Calculated properties

At the HSE06 + spin-orbit coupling level, In₀.₀₆₂₅Al₀.₁₈₇₅Ga₀.₇₅N/GaN (substrate: GaN(101̄0)) (remark: this method failed a lab check: barrier for holes) shows a band offset VBM(first layer) − VBM(second layer) of -0.0660 eV.
At the a dielectric-dependent hybrid + spin-orbit coupling level, AgNbO₃/PbHf₀.₇₅Ge₀.₂₅O₃ (substrate: PbHf₀.₇₅Ge₀.₂₅O₃(001)) shows a band offset VBM(first layer) − VBM(second layer) of 0.0416 eV, a calculated band gap Eg of the first layer of 2.20 eV and a calculated band gap Eg of the second layer of 3.19 eV.
At the a dielectric-dependent hybrid + spin-orbit coupling level, β-(Al₀.₃₇₅Ga₀.₆₂₅)₂O₃/β-Ga₂O₃ (substrate: β-Ga₂O₃(010)) (remark: this method failed a lab check: barrier for holes) shows a band offset VBM(first layer) − VBM(second layer) of 0.00771 eV.
According to a dielectric-dependent hybrid + spin-orbit coupling, LaScO₃/Ba₀.₅Sr₀.₅TiO₃ (substrate: Ba₀.₅Sr₀.₅TiO₃(001)) has a band offset VBM(first layer) − VBM(second layer) of -0.218 eV, a calculated band gap Eg of the first layer of 6.21 eV and a calculated band gap Eg of the second layer of 3.29 eV.